First-principles data

Calculations on an O atom (bonded to H and C, and to Si of the surface) of intact adsorbed MeOH on Si(111)-2×2 with adatoms plus rest atoms, clean (coverage 0.65 per nm²) with r²SCAN+rVV10 (remark: the real surface's full reconstruction is left out) yield a d(O–H) of 0.97 Å, a d(O–C) of 1.46 Å, an adsorbate–surface O–Si bond length of 2.01 Å and a height above the topmost non-hydrogen atom of the adsorbate-free surface of 2.0 Å.
Calculations on 3.3 HCl nm⁻² on initially bare hexagonal La2O3(0001) (1.20 nm² cell) with r²SCAN+rVV10 (remark: a rebuilt layer, which a real surface needn't reach) yield a number of cleaved back bonds in the supercell of 10.
With harmonic transition-state theory on RPBE//rev-vdW-DF2, we obtain for the reaction CHC* → CH* + C* on Si-terminated HfSi(210) (axes b < c < a) (remark: the surface itself rearranges) a log10 k_b (s⁻¹ per site, unit coverages) at 300 °C of 1.2.
Calculations on C on As's site next to interstitial H in zinc-blende AlAs (F-43m) (charge 0, atom: C with 1 H at 1.13 Å and 3 Al at 2.02 Å, part of the defect) with PBEsol ΔSCF on r²SCAN geometries (remark: such values missed their lab check; one k-point can split like atoms by about 0.3 eV) yield a ΔE_B(C 1s) relative to C_As (q = -1) of 0.59 eV.
Calculations on the reaction Al(C2H5)2(Cp)* → Al(C2H5)2* + (Cp)* on Al-terminated Ni2Al3(10-11) with rev-vdW-DF2 (remark: this method missed its lab check; the barrier may be too low, as DFT didn't follow the whole path) yield an E_TS relative to the gas-phase reactant of -1.80 eV.
With HSE06, we obtain for Fe migration by the interstitial mechanism in theta-Al2O3 (C2/m) (path: the lowest for long-range travel along one line, charge +3) (remark: a rival form or path lies close; the supercell may bias an open shell's anisotropy; not checked against measurements) a lowest eigenvalue of the saddle-point elastic dipole tensor relative to the orientation-averaged ground state (positive for lattice expansion) of -6.9 eV, an intermediate principal value of the saddle-point elastic dipole tensor relative to the orientation-averaged ground state (positive = expansive) of -1.6 eV and a largest principal value of the saddle-point elastic dipole tensor relative to the orientationally averaged ground-state dipole tensor (positive for lattice expansion) of 3.1 eV.
With RPBE ΔSCF on r²SCAN+rVV10 geometries, we obtain for a surface Ir atom (bonded to 9 Ir, and to Cl and Mo of the adsorbate; 1.1 Å below the adsorbate-free surface's top heavy atom) beside reacted MoCl5 (split into Cl4Mo (on Ir and O) and Cl (on Ir)) on Ir(111), with a quarter layer of O in fcc hollows (2×2) (coverage 0.98 per nm²) (remark: its lab check passed, but had no case like this; other products may be lower) a BE(Ir 4f7/2) relative to the Fermi edge with single-line experimental calibration of 60.48 eV and an Ir 4f7/2 chemical shift referenced to the substrate's own Ir 4f7/2 line of -0.33 eV.
Calculations on Al-site Mo (Mo_Al) in cubic ordered Ga0.75Al0.25P (P-43m) (an ordered alloy) with r²SCAN with HSE06 band edges (remark: less sure for a partly filled d or f shell) yield a trap level E_t − E_v (+/0) of 1.10 eV, a trap depth E_c − E_t (+/0) of 1.19 eV, a trap level E_t − E_v (0/-) of 1.55 eV and a trap depth E_c − E_t (0/-) of 0.74 eV.
With r2SCAN, we obtain for Pt on Nb's site in Nb4N3 (I4/mmm) (the lowest of the inequivalent sites, rich limits set by the pure elements or spontaneous vacancies, ignoring other compounds) (remark: not checked against measurements) a Pt impurity formation energy in the Nb-rich limit, referenced to bulk Pt of 2.73 eV and a Pt impurity formation energy in the N-rich limit, referenced to bulk Pt of 1.10 eV.
Calculations on a Nb–La defect pair (Nb_Hf–La_Hf) in monoclinic HfO2 (charge -1, spin 1/2, about C1 symmetry, nucleus: Hf with 7 O at 2.06 to 2.26 Å, 3.42 Å from the atom with the most spin) with PBEsol on HSE06 geometries yield a site spin magnetisation (Voronoi-cell integration) of 0.011 electrons.
Calculations on the O-site F dopant in a-InGaZnO4 (270 K/ps quench) (mean over sites, Fermi level at the conduction band minimum, against ½F2 and ½O2) with DD-PBE0 (remark: a learned potential made the glass; not checked against measurements) yield a formation energy at charge +1 of -0.40 eV.
With HISS, we obtain for In-site Ir (Ir_In) in bixbyite In2O3 (Ia-3) (on the In site with 6 O neighbours at a mean 2.18 Å, net spin 3 μB at charge +3 and 2 μB at charge +2) (remark: the carrier changes its orbital on the way; from an extrapolated curve; such barriers missed their lab check, and real ones can be far lower) an E_b,n (classical, CC diagram, q = +3 before capture) of 1.47 eV.
With r2SCAN, we obtain for hexagonal InP (P6_3mc) (wurtzite structure, in shear on (0001) along [2-1-10], other stresses relaxed) a normal strain ε_n across the shear plane at γ = 1.4% of 0.0 %, a normal strain ε_n across the shear plane at γ = 3.5% of 0.0 %, a normal strain ε_n across the shear plane at γ = 7% of 0.0 %, a normal strain ε_n across the shear plane at γ = 10.5% of 0.0 %, a normal strain ε_n across the shear plane at γ = 14% of 0.0 % and a normal strain ε_n across the shear plane at γ = 17.5% of 0.0 %.
With HSE06 on r²SCAN geometries, we obtain for an O atom (bonded to 1 In and 2 Ga; 3.46 Å from the defect) at interstitial H (charge -1; as a hydroxyl; nearest metals Ga at 2.5 Å, In at 2.6 Å, In at 2.7 Å, In at 3.0 Å and In at 3.2 Å) in amorphous In-Ga-Zn oxide (In:Ga:Zn = 2:3:1) (remark: such values missed their lab check; a learned potential made the glass; it may ionize in a larger cell; metals trap two of the electrons, and in HSE06 such forms are almost never as stable as charge +1) a ¹⁷O quadrupolar coupling constant C_Q of 4.56 MHz.
Calculations on the reaction Zr-O-H* + Zr(NMe2)4 → Zr-O-Zr(NMe2)3* + HNMe2 (next cycle's ligand exchange; following O-H* + ZrCl4 → O-ZrCl3* + HCl and then O-ZrCl3* + H2O → O-ZrCl2(OH)* + HCl and then O-ZrCl2(OH)* + H2O → O-ZrCl(OH)2* + HCl and then O-ZrCl(OH)2* + H2O → O-Zr(OH)3* + HCl; the grafted Zr is bonded to one O and one OH of the surface) on (101) face of α-cristobalite (SiO2) bearing 4.9 single silanols (≡Si–OH) per square nanometre (1.63 nm² cell) with transition-state theory on HSE06-D3(BJ)//r²SCAN+rVV10 (remark: r2SCAN+rVV10 missed its lab check on barriers; the products lie above the transition state) yield a decadic logarithm of the unimolecular rate constant (s⁻¹) for reaction of the adsorbed complex at 100 °C of 10.8, a decadic logarithm of the unimolecular rate constant (s⁻¹) for reaction of the adsorbed complex at 200 °C of 11.0, a decadic logarithm of the unimolecular rate constant (s⁻¹) for reaction of the adsorbed complex at 300 °C of 11.2 and a decadic logarithm of the unimolecular rate constant (s⁻¹) for reaction of the adsorbed complex at 400 °C of 11.3.
Calculations on the reaction Ti(CH3CH(CH3)O)4* → Ti(CH3CH(CH3)O)3* + CH3CH(CH3)O* on Si-terminated C54-TiSi2(111) precovered with 3.3 N(CH3)2 per nm² (1.82 nm² cell) with harmonic transition-state theory on optB88-vdW//rev-vdW-DF2 (remark: the same calculation in rev-vdW-DF2 missed its lab check on clean surfaces' barriers; only an estimate, as no saddle converged; may be too fast, as any rise to the separated fragments isn't counted) yield a log10 k_f(200 °C) in s⁻¹ of -10.4, a log10 k_f(300 °C) in s⁻¹ of -6.8, a log10 k_f(400 °C) in s⁻¹ of -4.2 and a log10 of the reactive sticking probability at 300 °C, assuming no blocking by the layer of -15.4.